Calculated properties

When CaCl2·2H2O in Pbcn, orthorhombic is calculated with r2SCAN+rVV10, the average Bader volume of Ca is 12.8 Å^3, the average Bader volume of O is 19.9 Å^3, the average Bader volume of H is 2.1 Å^3 and the average Bader volume of Cl is 32.7 Å^3. When TiP-type HfAs in P6_3/mmc, hexagonal is calculated with DFT (r2SCAN), the hyperbolic window width is 0.00 eV and the average interband ε₂ between 800 and 2500 nm is 36. When Y4Ag in I4/mmm is calculated with DFT (r2SCAN), the average volume per atom is 29.7 Å³/atom. We ran r2SCAN+rVV10 shifted to the HSE06 gap on Rb2GeBr6 in Fm-3m, cubic and found that its α_dir(589 nm) is 0.00 per μm and its ideal solar conversion efficiency of a 0.5 micron thick PV cell without phonon-assisted absorption is 12.7 %. We ran r2SCAN+U on MgMn2(PO4)2 in P1, triclinic and found that its total magnetic moment per atom is 0.00 Bohr magnetons per atom. We ran DFT (r2SCAN) on WNi4Pt in F-43m, cubic and found that its average Bader volume of W is 13.8 Å^3, its average Bader volume of Ni is 10.0 Å^3 and its average Bader volume of Pt is 17.0 Å^3. When Ru2PdGa3 in P4/mmm, tetragonal is calculated with DFT (r2SCAN), the 400–700 nm absorption cross section per volume of a sphere in water in the small-particle limit is 15 μm²/μm³ and the 700–1350 nm absorption cross section per volume of a sphere in water in the small-particle limit is 9.6 μm²/μm³. When Sr3Fe2RuO9 in P4/mmm, tetragonal is calculated with r2SCAN+U, the distance between the nearest iron and oxygen atoms is 1.93 Å, the distance between the nearest ruthenium and oxygen atoms is 1.93 Å and the distance between the nearest strontium and oxygen atoms is 2.64 Å. We ran r2SCAN+U+rVV10 on NaTiSnCl6 in C2/c, monoclinic and found that its electron effective mass is 13.00 m₀. When LaIr2In7 in I4/mmm, tetragonal is calculated with DFT (r2SCAN), the imaginary part of the dielectric constant due to interband transitions at 0.5 eV is 85, the imaginary part of the dielectric constant due to interband transitions at 0.75 eV is 34, the imaginary part of the dielectric constant due to interband transitions at 1 eV is 26, the imaginary part of the dielectric constant due to interband transitions at 1.25 eV is 23, the imaginary part of the dielectric constant due to interband transitions at 1.5 eV is 22 and the imaginary part of the dielectric constant due to interband transitions at 2 eV is 16. We ran r2SCAN shifted to the HSE06 gap+SOC on NaPb2BiCl8 in P2/m, monoclinic and found that its RI (long-wavelength limit) is 2.04, its high-frequency dielectric constant ε∞ is 4.15, its real part of the complex refractive index at 589 nm is 2.15, its optical anisotropy Δn in the long-wavelength limit is 0.030, its optical anisotropy Δn (589 nm) is 0.032 and its Abbe number is 11. We ran r2SCAN+rVV10 shifted to the HSE06 gap on RbK2In3Br6 in C2/m, monoclinic and found that its RI (long-wavelength limit) is 1.94, its high-frequency dielectric constant ε∞ is 3.76, its real part of the complex refractive index at 589 nm is 2.02, its optical anisotropy Δn in the long-wavelength limit is 0.005, its optical anisotropy Δn (589 nm) is 0.008 and its Abbe number is 15.